| Formula | Symmetry | System | Method | Result |
|---|---|---|---|---|
| Ir | Fm-3m | adsorbed atomic N on the (111) surface, unreconstructed, with the B step (close-packed, with a triangular microfacet), on the vicinal (332) surface with terraces 12.5 Å wide, one N per 8.1 Å of step, with N in the terrace's middle, in an hcp hollow, bonded to 3 Ir of the terrace | DFT (PBEsol) | vertical distance above the unrelaxed terrace plane 1.08 Å; minimum N-Ir distance 1.95 Å |
| Co | No. 225 | copper impurity atom on the (111) facet, unreconstructed, with the B step (close-packed, with a triangular microfacet), on the vicinal (332) surface with terraces 11.3 Å wide, one Cu per 7.3 Å of step, with Cu as an adatom on the terrace, in an hcp hollow | DFT (PBEsol) | vertical distance above the unrelaxed terrace plane 1.83 Å; minimum Cu-Co distance 2.35 Å |